Calculated properties

When Co4Pt4Ni (100) [I4/mmm] (7.9 Å thick layer) is calculated with DFT-PBEsol, the average nearest-neighbour interatomic distance is 2.484 angstrom, the slab thickness between the outermost nuclei is 6.543 angstrom and the shortest interatomic distance is 2.288 angstrom.
When PdAuNiSn2 (11-20) [P3m1] (8.7 Å thick layer) is calculated with DFT (r2SCAN), the average nearest-neighbour interatomic distance is 2.603 angstrom, the slab thickness between the outermost nuclei is 6.937 angstrom and the shortest interatomic distance is 2.477 angstrom.
We ran DFT (r2SCAN) on YGa3Al2 (10-10) [P-3m1] (3.9 Å thick layer) and found that its average nearest-neighbour interatomic distance is 2.703 angstrom, its slab thickness between the outermost nuclei is 2.655 angstrom and its shortest interatomic distance is 2.552 angstrom.
We ran DFT-PBEsol on the (11-20) surface of PtSeTe [P3m1] (9.9 Å film) and found that its average nearest-neighbour interatomic distance is 2.497 angstrom, its slab thickness between the outermost nuclei is 7.515 angstrom and its shortest interatomic distance is 2.430 angstrom.